Computed values

α-quartz SiO2 [P3_221, No. 154], pair made of F at an interstitial site and a substitutional Zr impurity at the Si site (F_i–Zr_Si), charge -1 by r²SCAN → Q_O (Bader, single atom at r = 3.1 Å from the defect centre) -1.62 e, q_Bader(O) averaged over 2 atoms 3.2 Å from the defect center -1.62 e, Q_Si (Bader, single atom at r = 3.3 Å from the defect centre) 3.24 e, Q_O (Bader, single atom at r = 3.4 Å from the defect centre) -1.61 e, Q_O (Bader, single atom at r = 3.7 Å from the defect centre) -1.61 e, q_Bader(Si) averaged over 2 atoms 4.2 Å from the defect center 3.23 e